Computed values

Mg₂LuZn₄ (I4/mmm) was studied in PET-OMAD-S (machine-learned potential), where its E_form equals -0.18 eV per atom.
Within DFT-LDA, CrCo3 (Pm-3m) is found to have an E_form of -0.04 eV per atom.
MgLaNS (R3m) was studied in mBJ, where its electron band mass equals 0.99 m_0.
Within r²SCAN, Hf₆N₂O (P3̄1m) (external pressure of 2.5 GPa) is found to have a lowest zone-center optical phonon frequency (negative if imaginary) of 102.8 cm^-1.
TaTi₂Si₃C₆ (P3m1) was studied in r²SCAN (remark: doubtful: the average over energy may be far from the value at the Fermi level itself, and can even change the other way), where its density of states within about 0.4 eV of the Fermi energy equals 0.251 states/eV per atom.
ordered YIn₁.₅Ga₁.₅N₄ (P3m1) was studied in HSE (remark: without LO-TO splitting), where its highest phonon wavenumber at q = 0 (without LO–TO splitting) equals 729 cm^-1.
Within r²SCAN, BePb3S4 (I-42m) is found to have a directionally averaged hole effective mass (harmonic mean) of 0.480 m_0.
Nb3WO8 (Pm-3m) (+2.4% uniaxial strain along [111], other dimensions held) was studied in PBEsol+DMFT, where its calculated electronic band gap equals 0.00 eV.
LuTiN₂ (R3̄m) (using the YTiN₂ cell parameters) was studied in HSE, where its density of states within about 0.2 eV of the Fermi energy equals 0.272 states/eV per atom and its Fermi velocity averaged over the Fermi surface equals 6.779 10⁵ m/s.
InGaAlAs₃ (Imm2) was studied in r²SCAN (remark: without LO-TO splitting), where its highest phonon wavenumber at q = 0 (without LO–TO splitting) equals 365 cm^-1.
La₂AlSi₂ (Immm) was studied in DFT-LDA, where its Debye temperature from elastic constants equals 360.6 K.
BaMgAl (I4/mmm) was studied in PET-OMAD-S (machine-learned potential), where its atomic volume equals 30.8 Å³ per atom.
Within GGA-PBEsol, Ti₄S₅ (I4/m) is found to have an atomic volume of 15.6 Å³ per atom.
Within PET-MAD-S 1.6 (machine-learned potential), LuScIn₄S₈ (C2/m) (remark: without LO-TO splitting) is found to have a highest phonon wavenumber at q = 0 (without LO–TO splitting) of 299 cm^-1.
Ag₃NbSe₄ (P4̄3m) was studied in AM05, where its atomic volume equals 28.7 Å³ per atom.
MgHfRh4Zn2 (P4/mmm) was studied in GAM, where its atomic volume equals 15.2 Å³ per atom.